Within r²SCAN+rVV10 on rev-vdW-DF2 geometries, an ordered monolayer of the carboxylic acid C9H18O2 (R-COOH → RCOO* + H*, R = octyl, H* on a surface anion) on bare w-ZnO(10-10) (remark: this kind of calculation missed its lab check) is found to have a surface density that minimises the energy per adsorbed molecule (2.98, 3.98 and 4.47 compared) of 2.98 molecules/nm².